First-principles data

r2SCAN+D3(BJ) gives Mg2CdSn5O8 [Pm] (remark: doubtful: the gap is so narrow that the bands may be inverted) a hole effective mass (harmonic mean over directions) of 1.599 m₀.